Computed values

At the PBEsol level, the (101̄0) surface plane of Cr₄Mo₃V₂ [P3̄m1] (10.9 Å thin film) shows a density of states within about 0.2 eV of the Fermi level of 0.777 states/eV per atom.
At the vdW-DF-cx level, the (100) surface plane of Cu₂BaP₂ [P4/nmm] (6.3 Å thin film) shows a density of states within about 0.2 eV of the Fermi level of 0.557 states/eV per atom.
At the BEEF-vdW level, the (110) surface plane of Ga₂Ta₃Zr [Fmm2] (6.7 Å thin film) shows a density of states within about 0.2 eV of the Fermi level of 0.952 states/eV per atom.
At the r2SCAN level, a (100) film of WCo2Ni (about 9 Å thick ({110} on the underlying tetragonal axes)) shows a density of states within about 0.2 eV of the Fermi level of 1.303 states/eV per atom.
At the r2SCAN level, a (11-20) film of Mg3Pd (about 12 Å thick) (remark: doubtful) shows a density of states within about 0.2 eV of the Fermi level of 0.491 states/eV per atom.
According to r2SCAN, the (110) surface plane of AuPtTi [P4/nmm] (9.5 Å thin film) (remark: doubtful) has a density of states within about 0.2 eV of the Fermi level of 0.578 states/eV per atom.
According to HISS, the (110) surface plane of InCuAg₄ [P4/mmm] (8.4 Å thin film) has a density of states within about 0.2 eV of the Fermi level of 0.306 states/eV per atom.
At the rSCAN level, a (100)-oriented film of GaSb (≈14 Å thick, Sb → P substitution at the outermost Sb sites) shows a density of states within about 0.2 eV of the Fermi level of 0.390 states/eV per atom.
According to HSE06, the (010) surface of TaWMo2 [Immm] (4.5 Å film) has a density of states within about 0.2 eV of the Fermi level of 1.020 states/eV per atom.
At the PBEsol level, the (001) surface of CrAl8 [I4/mmm] (7.8 Å film) shows a density of states within about 0.2 eV of the Fermi level of 0.500 states/eV per atom and a largest spin moment on one atom of 3.250 μB.
According to HISS, Al₃Sc₂Ge₂ [C2/m] has a density of states within about 0.2 eV of the Fermi level of 0.258 states/eV per atom.
At the HSE06 level, the (112̄0) surface plane of TaLaSi₃ [P6₃/mmc] (6.2 Å thin film) shows a density of states within about 0.2 eV of the Fermi level of 0.501 states/eV per atom.
According to r²SCAN+SOC, the (110) surface plane of AuPtCa₂ [P4/mmm] (5.0 Å thin film) (remark: doubtful) has a density of states within about 0.2 eV of the Fermi level of 0.417 states/eV per atom.
At the r²SCAN+SOC level, Mo₃Ti [Fm3̄m] shows a density of states within about 0.2 eV of the Fermi level of 0.777 states/eV per atom and a mean Fermi velocity of 5.674 10⁵ m/s.
At the v2-sregTM level, the (001) surface plane of ZnTi₂O [Cmcm] (4.1 Å thin film) shows a density of states within about 0.2 eV of the Fermi level of 0.932 states/eV per atom.
According to PBEsol, the (112̄0) surface plane of Sc₃La₂ [R3̄m] (6.8 Å thin film) has a density of states within about 0.2 eV of the Fermi level of 1.621 states/eV per atom.
At the HISS level, the (112̄0) surface plane of BiCaBa₂O₆ [R3̄] (9.2 Å thin film) shows a density of states within about 0.2 eV of the Fermi level of 0.579 states/eV per atom.
According to r2SCAN, the (001) surface plane of PdPtMg₃ [Cmcm] (9.1 Å thin film) has a density of states within about 0.2 eV of the Fermi level of 0.364 states/eV per atom.
According to r²SCAN+SOC, the (010) surface of NbMo4 [Fmmm] (9.0 Å film) has a density of states within about 0.2 eV of the Fermi level of 0.832 states/eV per atom.
At the vdW-DF3-opt1 level, the (112̄0) surface plane of kotulskite (PdTe) [P6₃/mmc] (6.2 Å thin film) (remark: doubtful) shows a density of states within about 0.2 eV of the Fermi level of 0.483 states/eV per atom.
At the r2SCAN level, the (101̄1) surface plane of Sn₆V₆Hf [P6/mmm] (12.4 Å thin film) shows a density of states within about 0.2 eV of the Fermi level of 0.596 states/eV per atom.
According to v2-sregTM, Al₂Zn₂Ce [I4/mmm] has a density of states within about 0.2 eV of the Fermi level of 1.223 states/eV per atom, a spin polarisation near the Fermi level of 74.81 % and a largest spin moment on one atom of 0.768 μB.
At the SG4 level, the (101̄0) surface plane of Sn₅NiY₃ [P6̄2m] (6.6 Å thin film) shows a density of states within about 0.2 eV of the Fermi level of 0.529 states/eV per atom.
According to r²SCAN+SOC, the (010) surface plane of MoW₂Ta [Immm] (4.5 Å thin film) has a density of states within about 0.2 eV of the Fermi level of 1.074 states/eV per atom.